First-principles data

Within MVS, VCaF4 [I41md] is found to have a maximum spin magnetic moment on a single atom of 2.756 μB.
A neutral vacant phosphorus site (site 4 of 4) in Al5GaP4As2 [P3m1] (36-atom cell) was studied in BEEF-vdW, where its maximum spin magnetic moment on a single atom equals 0.066 μB.
MnSc2MgO6 [R-3] was studied in PBEsol+U, where its maximum spin magnetic moment on a single atom equals 3.061 μB.
A neutral vacant arsenic site (site 2 of 3) in Al5GaAs3Sb3 [Pm] (24-atom cell) was studied in r2SCAN meta-GGA, where its maximum spin magnetic moment on a single atom equals 0.111 μB.
a (10-11)-oriented Ir2CaO6 surface [P-31m] (9.9 Å film) was studied in r2SCAN meta-GGA (remark: doubtful), where its maximum spin magnetic moment on a single atom equals 0.873 μB.
A neutral niobium-on-aluminum antisite defect in NbAlO4 [C2/c] (24-atom cell) was studied in DFT (PBEsol) (remark: doubtful: the result may have an error that comes from the set-up or the analysis), where its maximum spin magnetic moment on a single atom equals 0.122 μB.
Within DFT (PBEsol), Li2EuGeS4 [I-42m] is found to have a maximum spin magnetic moment on a single atom of 6.827 μB.
Within PBEsol+SOC, PtMnBaO6 [P312] (remark: doubtful: the moment doesn't fit the electron count, so bands are partly filled on this k-mesh) is found to have a maximum spin magnetic moment on a single atom of 1.991 μB and a maximum absolute site-resolved orbital moment m_orb of 0.082 μB.
Ni6RhFe [P-6m2] was studied in HSE06 hybrid DFT, where its maximum spin magnetic moment on a single atom equals 3.457 μB.
Within r2SCAN+rVV10, a (11-20)-oriented CoBaF6 surface [R-3m] (7.3 Å film) is found to have a maximum spin magnetic moment on a single atom of 3.447 μB.
Within r2SCAN+rVV10, a (10-11)-oriented Co2CdF6 surface [P-31m] (13.2 Å film) is found to have a maximum spin magnetic moment on a single atom of 2.696 μB.
N substituting for O (site 5 of 7) in BaH2SiP4O14 [P-1] (7.14% N) was studied in DFT (PBEsol) (remark: doubtful: the result may have an error that comes from the set-up or the analysis), where its maximum spin magnetic moment on a single atom equals 0.280 μB.